Computed values

| formula | symmetry | theory | remark | enthalpy of formation [eV atom⁻¹] | experiment |
|---|---|---|---|---|---|
| rhombohedral HfTa₂MoC₄ | R3m, No. 160 | r2SCAN+rVV10 | doubtful: it includes the strain energy of another functional's geometry | -0.7 | - |
| cubic Ca₂Pb | Fm-3m, No. 225 | PBE | - | -0.5 | Ca2Pb (Pnma): formation enthalpy -215.48 kJ/mol (298 K) |
| trigonal CoMn₃Te₄ | P-3m1, No. 164 | PBE | not the ground state | 0.0 | - |
| trigonal WTa₃N₄ | P-3m1, No. 164 | WC | doubtful: it includes the strain energy of another functional's geometry | -1.0 | - |
| orthorhombic Na₃AlGeSe | Ima2, No. 46 | PBE+D3 | doubtful: it includes the strain energy of another functional's geometry | -0.5 | - |
| orthorhombic In₄P₂AsSb | Amm2, No. 38 | PET-OMat-S (machine-learned potential) | - | -0.2 | - |
| trigonal Ta₂Mo₂S₇Se | P3m1, No. 156 | PBE | doubtful: it includes the strain energy of another functional's geometry | -1.0 | - |
| 3C-SiC | - | PBEsol | doubtful: it includes the strain energy of another functional's geometry | -0.3 | formation enthalpy -65.3 kJ/mol (β, cubic, 298 K) |